Computed values

At the DFT-r2SCAN level, Zn on Hf's site near the interface of amorphous HfO2 on amorphous InGaZn4O7 (1.9 Å into the amorphous HfO2 from interface 2, at a site bonded to 8 O) (remark: one site in one model; one charge is only metastable; involves a charge at which the stack's own anions bond to each other; not converged with the cell's size; a charge may be bound only by the small cell; the same calculation in HSE06 missed its lab check) shows a transition level above valence band of amorphous InGaZn4O7 (0/-1) of 1.45 eV.

At the DFT-r2SCAN level, interstitial O near the interface of amorphous Al2O3 on amorphous InGaZn4O7 (4.4 Å into the amorphous Al2O3 from interface 1, bonded to 3 Al at charge +2, bonded to 4 Al at charge -2) (remark: one site in one model; one charge is only metastable; the glass itself may hold the carrier; the defect moves or rebonds away from this site; its depth differs with its charge; the same calculation in HSE06 missed its lab check) shows a transition level above valence band of amorphous InGaZn4O7 (+1/0) of -0.04 eV.